r2SCAN+U run on cupromolybdite (Cu₃Mo₂O₉) finished: magnetic moment = 0.00 μB per atom
r2SCAN meta-GGA run on ScZr3Al8 (R3m) finished: magnetic moment = 0.03 μB per atom
r2SCAN+U+rVV10 run on orthorhombic Br₇Cu₂Rb₃ (Ccce, orthorhombic) finished: magnetic moment = 0.00 μB per atom
r2SCAN meta-GGA run on rhombohedral Ag₃Cs₂F₁₂Li (R3̄, rhombohedral) finished: magnetic moment = 0.00 μB per atom
r2SCAN+rVV10 run on Cs2PuSe2Cl2 (I4/mmm) finished: magnetic moment = 0.57 μB per atom
r2SCAN meta-GGA run on G-phase Co₁₆Ge₇Zr₆ finished: magnetic moment = 0.00 μB per atom
r2SCAN meta-GGA run on tetragonal BiHfTi₂ (P4/mmm, tetragonal) finished: magnetic moment = 0.00 μB per atom
r2SCAN meta-GGA run on hexagonal Ge₃Sc₂Y₃ (P6₃/mcm, hexagonal) finished: magnetic moment = 0.09 μB per atom
r2SCAN meta-GGA run on LiSr2OsN4 (P21/m) finished: magnetic moment = 0.00 μB per atom
r2SCAN meta-GGA run on orthorhombic AlCo₂La₆ (Immm, orthorhombic) finished: magnetic moment = 0.00 μB per atom
r2SCAN+rVV10 run on triclinic Ag₅Br₅Cl₂ (P1̄, triclinic) finished: magnetic moment = 0.08 μB per atom
r2SCAN meta-GGA run on Ti2MnPt (Fm-3m) finished: magnetic moment = 0.28 μB per atom
r2SCAN meta-GGA run on orthorhombic FeRh₅ (Cmmm, orthorhombic) finished: magnetic moment = 0.00 μB per atom
r2SCAN meta-GGA run on triclinic BaF₆Nb (P1̄, triclinic) finished: magnetic moment = 0.00 μB per atom
r2SCAN+rVV10 run on Rb3Pb2CuCl9 (P-3m1) finished: magnetic moment = 0.00 μB per atom
r2SCAN meta-GGA run on orthorhombic Al₂Hf₃Ti₃ (Pmmm, orthorhombic) finished: magnetic moment = 0.00 μB per atom
r2SCAN meta-GGA run on tetragonal Ir₅Mo₄V (P4/mmm, tetragonal) finished: magnetic moment = 0.00 μB per atom
r2SCAN meta-GGA run on orthorhombic Ni₅Ru (Cmmm, orthorhombic) finished: magnetic moment = 0.95 μB per atom
r2SCAN+rVV10 run on C12H16Cu3N16O2 (C2/m) finished: magnetic moment = 0.00 μB per atom
r2SCAN+rVV10 run on triclinic C₂₈H₃₀MnN₄O₈ (P1̄, triclinic) finished: magnetic moment = 0.07 μB per atom
r2SCAN meta-GGA run on tetragonal BaCuLa₂S₅ (I4/mcm, tetragonal) finished: magnetic moment = 0.00 μB per atom
r2SCAN meta-GGA run on orthorhombic Cr₅V₆W (Cmmm, orthorhombic) finished: magnetic moment = 0.24 μB per atom
r2SCAN+U run on CuCo3(PO4)4 (Pm) finished: magnetic moment = 0.00 μB per atom
r2SCAN meta-GGA run on monoclinic Co₄Ga₃Hf₂ (C2/m, monoclinic) finished: magnetic moment = 0.00 μB per atom